PW91 run on NaLiTaNbO₆ (R3) (remark: doubtful: it includes the strain energy of another functional's geometry) finished: energy of mixing from NaLiNb2O6 and NaLiTa2O6 in the R3 structure = 2.722 meV/atom